{"compound": "Al12Co10SrLi7", "space_group": "Amm2, #38", "method": "r²SCAN", "remark": "the magnetic order is undecided", "net magnetization [μ_B/atom]": 0.09}